{"formula": "monoclinic AlTe", "sg": "#12", "xc": "HSE06+D3", "calculated minimum direct band gap [eV]": 2.15, "calculated E_gap with SO coupling [eV]": 1.79, "mass per unit volume [g/cm^3]": 4.39, "energy above the lowest-energy combination of other phases [meV per atom]": 11}
{"formula": "tetragonal Pr₇AuV₄O₁₆(AsO₄)₄", "sg": "#121", "xc": "HSE06 hybrid DFT", "remark": "4f levels left out", "calculated E_gap with SO coupling [eV]": 2.74}
{"formula": "hexagonal Ru₃Pt₂(0001) surface", "sg": "#194", "xc": "r2SCAN meta-GGA", "remark": "on (0001), next to Pt", "r²SCAN barrier height E_b for dissociative chemisorption of gaseous H₂O [eV]": 1.13, "E_a(H₂O* dissociation, r2SCAN) [eV]": 1.39, "r2SCAN transition-state energy for H₂O dissociation [eV]": 1.13, "r2SCAN dissociative adsorption energy of H₂O (adjacent fragments) [eV]": 0.94}
{"formula": "cubic YB₆", "sg": "#221", "xc": "r2SCAN meta-GGA", "calculated E_g [eV]": 0.00}
{"formula": "tetragonal Mg₂GeSiP₄", "sg": "#82", "case": "start: r²SCAN", "xc": "GW (G0W0 from r2SCAN)", "calculated E_g [eV]": 2.31}
{"formula": "monoclinic K₃AgSn₂O₆", "sg": "#4", "xc": "HSE06 hybrid DFT", "calculated minimum direct band gap [eV]": 2.62, "calculated E_gap with SO coupling [eV]": 2.60}
{"formula": "K4Na14Ba9O18", "sg": "P-3m1", "xc": "r2SCAN+rVV10", "ΔH_f [eV atom⁻¹]": -1.92}
{"formula": "monoclinic La₄Cu₂Te₃", "sg": "#12", "xc": "r2SCAN meta-GGA", "mass per unit volume [g/cm^3]": 6.57, "energy above the lowest-energy combination of other phases [meV per atom]": 14, "atomization energy per atom [eV atom⁻¹]": 4.64, "DOS at E_F [per eV per atom]": 0.56}
{"formula": "cubic AgS₂(1 0 0) surface", "sg": "#205", "xc": "r2SCAN meta-GGA", "remark": "on (100), next to S", "r²SCAN barrier height E_b for dissociative chemisorption of gaseous O₂ [eV]": 1.17}
{"formula": "orthorhombic HfTl(0 1 0) surface", "sg": "#63", "xc": "DFT (PBEsol)", "WF [eV]": 4.60}
{"formula": "orthorhombic Ti₃TcRu₂", "sg": "#65", "xc": "r2SCAN meta-GGA", "ΔH_f [eV atom⁻¹]": -0.76}
{"formula": "trigonal Ag₂Zn₃SiO₆", "sg": "#157", "xc": "HSE06 hybrid DFT", "total magnetic moment per atom [μ_B/atom]": 0.00}
{"formula": "tetragonal MgIn₂Se₄", "sg": "#82", "case": "Cd substituting for In", "xc": "the study of a defect (r2SCAN+rVV10, against HSE06's band edges, with one trapped carrier's self-interaction removed)", "energy of formation of the defect with the Fermi energy at the gap centre, in the growth limit that favours it [eV]": 0.78}
{"formula": "tetragonal Nb₄BS₄(2 1 0) surface", "sg": "#140", "xc": "r2SCAN meta-GGA", "WF [eV]": 5.66}
{"formula": "orthorhombic CsOs₁₆Si₁₄Sb₂", "sg": "#31", "xc": "r2SCAN meta-GGA", "ΔH_f [eV atom⁻¹]": -0.21}
{"formula": "orthorhombic Pd₂₂Se₃", "sg": "#21", "xc": "r2SCAN meta-GGA", "bulk modulus [GPa]": 107}
{"formula": "orthorhombic Ca₇Cu₈NiO₁₆", "sg": "#25", "xc": "r2SCAN+U", "cell volume per atom [Å³ per atom]": 11.6}
{"formula": "tetragonal Y₄Sc₃S₈", "sg": "#139", "xc": "r2SCAN meta-GGA", "ΔH_f [eV atom⁻¹]": -2.25}
{"formula": "defect chalcopyrite HgIn₂Se₄", "case": "elements: metals", "xc": "r2SCAN+rVV10", "lowest antisite pair formation energy [eV]": 0.23}
{"formula": "MgHfIr2", "sg": "Fm-3m", "xc": "r2SCAN meta-GGA", "mass per unit volume [g/cm^3]": 15.25, "energy above the lowest-energy combination of other phases [meV per atom]": -87, "atomization energy per atom [eV atom⁻¹]": 6.49, "DOS at E_F [per eV per atom]": 0.05}
{"formula": "rhombohedral Pd₃Cu₂Au₄Sn(10-14) surface", "sg": "#166", "xc": "r2SCAN+rVV10", "remark": "perhaps lowered by a distortion", "surface energy per unit area [J/m2]": 1.48}
{"formula": "orthorhombic Na₂AgAs", "sg": "#63", "case": "neutral Ag vacancy", "xc": "r2SCAN+rVV10", "change in total cell magnetization due to one vacancy [μB]": 0.97}
{"formula": "Pd3As4P2", "sg": "Pca21", "xc": "r2SCAN meta-GGA", "ΔH_f [eV atom⁻¹]": -0.33}
{"formula": "Zn3Be13O16", "sg": "I-43m", "xc": "r2SCAN meta-GGA", "ΔH_f [eV atom⁻¹]": -2.62}